First-principles data

Mo$_{4}$V$_{5}$Ta (space group P4/mmm) was studied in DFT-r2SCAN, where its wavelength (dip in reflectance) equals 420 nm and its reflectance (dip in reflectance) equals 54 %.
Within r2SCAN+rVV10, Ag$_{3}$SbSe$_{4}$ (space group I$\bar{4}$2m) is found to have a wavelength (dip in reflectance) of 680 nm and a reflectance (dip in reflectance) of 20 %.
Within DFT-r2SCAN, WAlSi (space group I4mm) is found to have a wavelength (dip in reflectance) of 530 nm and a reflectance (dip in reflectance) of 33 %.
Within DFT-r2SCAN, RuYBN (space group P4/nmm) is found to have a wavelength (dip in reflectance) of 480 nm and a reflectance (dip in reflectance) of 38 %.
DyRh₃Si₂ (space group P6/mmm, #191) was studied in DFT-r2SCAN, where its wavelength (dip in reflectance) equals 420 nm and its reflectance (dip in reflectance) equals 36 %.
Within r2SCAN+rVV10, ThBiTe (space group P4/nmm) is found to have a wavelength (dip in reflectance) of 720 nm and a reflectance (dip in reflectance) of 33 %.
Ni$_{2}$LaGeAs (space group P4/nmm) was studied in DFT-r2SCAN, where its wavelength (dip in reflectance) equals 670 nm and its reflectance (dip in reflectance) equals 42 %.
Mo$_{3}$V$_{4}$Nb (space group Pmmm) was studied in DFT-r2SCAN, where its wavelength (dip in reflectance) equals 420 nm and its reflectance (dip in reflectance) equals 55 %.
GaNiCoV (space group I$\bar{4}$m2) was studied in DFT-r2SCAN, where its wavelength (dip in reflectance) equals 460 nm and its reflectance (dip in reflectance) equals 50 %.
Within r2SCAN+rVV10, Y5GaSe5 (space group C2/m) is found to have a wavelength (dip in reflectance) of 610 nm and a reflectance (dip in reflectance) of 23 %.
Co$_{5}$Mn$_{3}$ (space group Cmmm) was studied in DFT-r2SCAN, where its wavelength (dip in reflectance) equals 510 nm and its reflectance (dip in reflectance) equals 47 %.
Within DFT-r2SCAN, SrLa4Pt4 (space group I4/m) is found to have a wavelength (dip in reflectance) of 460 nm and a reflectance (dip in reflectance) of 20 %.
Rb2AgHg (space group P21/m) was studied in DFT-r2SCAN, where its wavelength (dip in reflectance) equals 530 nm and its reflectance (dip in reflectance) equals 35 %.
Ti2NiIr9 (space group P4/mmm) was studied in DFT-r2SCAN, where its wavelength (dip in reflectance) equals 610 nm and its reflectance (dip in reflectance) equals 62 %.
Within DFT-r2SCAN, SnZr$_{2}$Hf$_{3}$ (space group Cmmm) is found to have a wavelength (dip in reflectance) of 550 nm and a reflectance (dip in reflectance) of 49 %.
Bi$_{2}$Ba$_{4}$N (space group I4/mmm) was studied in r2SCAN+rVV10, where its wavelength (dip in reflectance) equals 400 nm and its reflectance (dip in reflectance) equals 29 %.
Al$_{6}$AuRu$_{5}$ (space group Immm) was studied in DFT-r2SCAN, where its wavelength (dip in reflectance) equals 660 nm and its reflectance (dip in reflectance) equals 35 %.
Within DFT-r2SCAN, AlMnPt$_{2}$ (space group P4/mmm) is found to have a wavelength (dip in reflectance) of 500 nm and a reflectance (dip in reflectance) of 43 %.
Fe$_{4}$TaMg (space group F$\bar{4}$3m) was studied in DFT-r2SCAN, where its wavelength (dip in reflectance) equals 420 nm and its reflectance (dip in reflectance) equals 50 %.
Al$_{2}$Cu$_{2}$Ba (space group I4/mmm) was studied in DFT-r2SCAN, where its wavelength (dip in reflectance) equals 530 nm and its reflectance (dip in reflectance) equals 56 %.
Ni$_{4}$BaP$_{2}$ (space group R$\bar{3}$m) was studied in DFT-r2SCAN, where its wavelength (dip in reflectance) equals 450 nm and its reflectance (dip in reflectance) equals 38 %.
ScMg2Cu3 (space group P4/mmm) was studied in DFT-r2SCAN, where its wavelength (dip in reflectance) equals 420 nm and its reflectance (dip in reflectance) equals 41 %.
Within DFT-r2SCAN, Al$_{4}$Au$_{3}$Ba (space group P4/mmm) is found to have a wavelength (dip in reflectance) of 480 nm and a reflectance (dip in reflectance) of 38 %.
Within DFT-r2SCAN, AlPt$_{6}$Ba$_{2}$Si (space group R$\bar{3}$m) is found to have a wavelength (dip in reflectance) of 610 nm and a reflectance (dip in reflectance) of 50 %.